Crystal	Space group	Functional	ΔH_f [eV per atom]
Y6Ga2Al	Pnma	r²SCAN	-0.44